Simulation summary

ZnSnSbP [Cc] / r²SCAN / E_f: -0.17 eV per atom
Li₄CoTeO₆ [C2] / r²SCAN+U / E_f: -1.88 eV per atom